Calculated properties

Task: estimate the r2SCAN meta-GGA result for an In atom (bonded to 6 O; 2.89 Å from the defect) at an O vacancy (charge 0; the missing O was bonded to 2 In, 1 Ga and 1 Zn; nearest metals Ga at 1.4 Å, Zn at 1.6 Å, In at 2.5 Å, In at 2.9 Å and Ga at 3.1 Å) in low-density amorphous InGaZnO4 (5.53 g/cm³) (remark: not checked against measurements; a learned potential made the glass; with the core hole its sign may differ).
Answer: In 1s binding energy shift in the initial-state approximation, relative to the In mean in the pristine film 0.08 eV and initial-state chemical shift of the In 1s XPS binding energy from the same atom's defect-free value -0.10 eV

Task: estimate the HSE06 hybrid DFT result for an O vacancy with added H and F near the interface of amorphous SiO2 on amorphous InGaZnO4 (model 2) (2.3 Å into the amorphous InGaZnO4 from interface 1) (remark: one site in one model; the defect moves or rebonds away from this site; an unsure charge correction; a lower structure may be missing; not checked against measurements).
Answer: binding energy (positive if bound) relative to a free H atom and a free F atom (charge +2 before and after) 6.10 eV, binding energy (positive if bound) relative to a free H atom and a free F atom (Fermi level at the VBM of amorphous InGaZnO4) 6.10 eV, binding energy (positive if bound) relative to a free H atom and a free F atom (Fermi level at mid-gap of amorphous InGaZnO4) 6.10 eV and binding energy (positive if bound) relative to a free H atom and a free F atom (Fermi level at the CBM of amorphous InGaZnO4) 6.10 eV

Q: What does r2SCAN meta-GGA give for an O atom (bonded to 2 In and 1 Ga at 1.84 to 2.38 Å) in amorphous indium gallium oxide with an atomic In:Ga ratio of 3:1 (quenched sample no. 1, free of defects) (remark: such values missed their lab check; a learned potential made the glass)?
A: The C_Q (e²qQ/h) of ¹⁷O is 5.21 MHz and the quadrupolar asymmetry is 0.23.

Task: estimate the PBE0-D3(BJ) on r2SCAN+rVV10 geometries result for one H2 molecule in amorphous organosilicate dielectric (SiCOH) averaging 0.33 methyl groups per silicon atom (simulated as Si30C10O55H30) (guest in the most stable position of one cell, its centre 2.97 Å from the nearest atom of the empty glass, nearest guest–host pair H–O at 2.78 Å) (remark: not checked against measurements; the glass is a bond-switching model).
Answer: binding energy of the dissolved species in the host (free gas as zero, negative if bound) -0.13 eV

Q: What does rev-vdW-DF2 give for bilayer ZrSe2 stacked AbC AcB with one layer rotated in plane by 180° (site order: bottom to top, uppercase = anion) (remark: not checked against measurements; sensitive to the choice of valence shells)?
A: The spacing of the atomic planes bounding the van der Waals gap is 3.066 Å.

Task: estimate the ωB97M-V/SMD//B3LYP-D4 with no outer waters result for [Zn(OH)(H2O)5]⁺ dissolved in water (octahedral structure, 2S + 1 = 1).
Answer: partial charge on Zn from IAO population analysis 1.56 e, average H2O ligand charge (IAO) 0.06 e, IAO partial charge of the OH ligand -0.84 e and IAO partial charge of the most positively charged hydrogen atom 0.430 e

Q: What does scalar-relativistic Hartree-Fock give for the P + Ir system (two neutral atoms in free space) (lowest electronic state found, head-on collision, vs. center-of-mass energy) (remark: not checked against measurements; lacks spin-orbit coupling, which matters here)?
A: The closest-approach distance at 1 eV is 1.822 Å, the closest-approach distance at 3 eV is 1.695 Å, the closest-approach distance at 10 eV is 1.502 Å, the closest-approach distance at 30 eV is 1.298 Å, the closest-approach distance at 100 eV is 1.048 Å and the closest-approach distance at 300 eV is 0.818 Å.

Task: estimate the ωB97M-V//ωB97X-D3(BJ) result for the gas-phase ion-pair formation e⁻ + NbBr2 → NbBr⁺ + Br⁻ + e⁻ (remark: not checked against measurements).
Answer: thermodynamic threshold energy at 0 K 8.12 eV

Task: estimate the r2SCAN meta-GGA result for a near-interface Si dangling bond with two O and one Si back-bonds at SiO2 on Si(111) (1.4 Å into the amorphous SiO2 from interface 1, total charge 0, reaction: Si• + H2 → Si-H + H) (remark: one path at one site in one model; the released atom ends up bonded, not free; an end point may not be fully relaxed; the same calculation in HSE06 missed its lab check).
Answer: initial-state energy on the reaction path, measured from the bare neutral dangling bond and isolated H2 0.06 eV and energy of the separated products relative to the separated reactants 0.83 eV

Task: estimate the harmonic transition-state theory on optB88-vdW//rev-vdW-DF2 result for the reaction Rh(acac)3* → Rh(acac)2* + acac* on Rh(111) precovered with 3.8 NH per nm² (1.57 nm² cell, acac: acetylacetonate) (remark: the same calculation in rev-vdW-DF2 missed its lab check on clean surfaces' barriers; any barrier to entering the layer is left out; only an estimate, as no saddle converged; may be too fast, as any rise to the separated fragments isn't counted).
Answer: log10 of the probability of reaction per impinging gas molecule at 300 °C, provided the layer does not block it -6.4

Task: estimate the HSE06 on r2SCAN geometries result for an O atom (bonded to 2 In and 2 Zn at 2.01 to 2.23 Å) (the lower in coupling of 2 such) in non-crystalline In–Ga–Zn oxide with [In]:[Ga]:[Zn] = 2:1:3 (quenched sample no. 2, free of defects) (remark: such values missed their lab check; a learned potential made the glass).
Answer: C_Q (e²qQ/h) of ¹⁷O 2.76 MHz

Q: What does DFT-LDA give for wurtzite Al0.75Sc0.25N with La on 8.33% of the cation sites ((0001) film at -2% biaxial strain, one quasi-random Al32Sc12La4N48 cell, single domain) (remark: the same calculation in r2SCAN+rVV10 missed its lab check)?
A: The d33,f along the film normal is 8.62 pm/V.

Task: estimate the rev-vdW-DF2 result for EtCOOH adsorbed on bare TiN(100) (coverage 0.86 per nm², intact) (remark: at best metastable, as a reacted form is lower in r2SCAN+rVV10).
Answer: shortest O(adsorbate)-Ti(surface) bond length 2.18 Å

Task: estimate the ωB97M-V//ωB97X-D3(BJ) result for gaseous GeMe2(NHtBu) (name: (tert-butylamido)dimethylgermanium) (remark: not checked against measurements).
Answer: adiabatic IP 5.66 eV

Q: What does CCSD(T)//ωB97X-D3(BJ) give for the gas-phase dissociative ionization e⁻ + BMe2(SiCl3) → BMe(SiCl3) + CH3⁺ + 2 e⁻ (remark: not checked against measurements)?
A: The thermodynamic threshold energy at 0 K is 14.15 eV.

Task: estimate the HSE06 hybrid DFT result for boron at the silicon position next to carbon at the nitrogen position in beta-silicon nitride (charge +1, spin 1/2, on the N site with 3 Si at a mean 1.73 Å, about C1 symmetry, nucleus: B with 3 N at 1.47 to 1.50 Å, part of the defect, 2.72 Å from the atom with the most spin).
Answer: e²qQ/h for ¹¹B 3.40 MHz, η_EFG 0.07, spin-up minus spin-down electron count in the atom's Voronoi cell 0.011 electrons and PAW-sphere p spin population of the atom -0.003 electrons

Q: What does r2SCAN+rVV10 give for Co grown pseudomorphically on Mo(100) (remark: this method missed its lab check on wetting; the slab's magnetism may be an artefact)?
A: The mean adatom binding energy in the first ML, gas-phase atom reference (positive = bound) is 5.20 eV and the energy per film atom to move the first monolayer from on top of the substrate to just below its top layer is 0.76 eV.

Q: What does r2SCAN+rVV10 give for rutile TiO2 with 1 Mg for Ti and 1 W for Ti in 8 formula units (lowest arrangement found, stress-free, space group P1) (remark: not checked against measurements)?
A: The maximum O displacement from the ideal position is 0.13 Å.

Q: What does ωB97X-D3(BJ) give for gaseous TaF4(NCO) (name: tetrafluoro(isocyanato)tantalum)?
A: The θ_max(F–Ta–N) is 117 °.

Q: What does r2SCAN + a Boltzmann size-effect model give for ScCu2 [I4/mmm] ((111) top surface, current in that plane and perpendicular to [1-10], single crystal with fully diffuse surfaces) (remark: not checked against measurements; its bulk resistivity comes from a calculation that missed its lab check)?
A: The square-wire resistivity at 295 K and 5 nm linewidth is 46.7 μΩ-cm, the square-wire resistivity at 295 K and 10 nm linewidth is 30.5 μΩ-cm and the square-wire resistivity at 295 K and 20 nm linewidth is 22.2 μΩ-cm.

Task: estimate the DFT (PBEsol) result for charge-compensated La/Gd co-doped polar orthorhombic ZrO2 (Pca2_1) with La on 3.12% and Gd on 3.12% of cation sites and vacancies on 1.56% of O sites (σ = 0, one Zr30LaGdO63 SQS supercell, coherent polarization reversal with polar/spacer layer exchange) (remark: not checked against measurements).
Answer: ferroelectric switching barrier 36.4 meV per formula unit, energy difference between the reversed and initial states at fixed dopant positions 17.5 meV per formula unit and Ps along c (ΔP/2) 47.8 μC/cm²

Q: What does scalar-relativistic Hartree-Fock give for the Cr + Te system (two neutral atoms in free space) (lowest electronic state found, head-on collision, vs. center-of-mass energy) (remark: not checked against measurements)?
A: The closest-approach distance at 1 eV is 2.118 Å, the closest-approach distance at 3 eV is 1.978 Å, the closest-approach distance at 10 eV is 1.723 Å, the closest-approach distance at 30 eV is 1.438 Å, the closest-approach distance at 100 eV is 1.141 Å and the closest-approach distance at 300 eV is 0.871 Å.

Q: What does LAK on r2SCAN geometries give for an In atom (neighbours O at 2.07, 2.13, 2.13, 2.19 and 2.48 Å; nearest metal Ga at 3.09 Å; 4.04 Å from the defect) at an O vacancy holding two H (charge +1; as H2; the missing O was bonded to 1 In, 2 Ga and 1 Zn; nearest metals Ga at 2.1 Å, Ga at 2.3 Å, In at 2.4 Å, Zn at 2.8 Å and Ga at 3.4 Å) in non-crystalline In–Ga–Zn oxide with [In]:[Ga]:[Zn] = 2:3:1 (remark: a learned potential made the glass; this form is never the stable one in HSE06)?
A: The s-projected atomic spin population (PAW sphere) is 0.003 electrons, the atomic p spin population (PAW sphere) is 0.000 electrons and the d-orbital spin population in the atom's PAW sphere is 0.000 electrons.

Task: estimate the ωB97X-D3(BJ) result for gaseous TaHCl4 (name: tetrachlorohydridotantalum).
Answer: θ_max(Cl–Ta–H) 119 °